According to r²SCAN on HSE06 geometries, Vac_Zr in zirconium silicate (ZrSiO4) [#141] (charge -1, spin 1/2, about C1 symmetry, nucleus: Zr with 8 O at 2.11 to 2.29 Å, 4.22 Å from the atom with the most spin) (remark: this charge is never the stable one; the state is in doubt) has an e²qQ/h (⁹¹Zr) of -21.4 MHz and a Voronoi spin population of the atom of 0.000 electrons.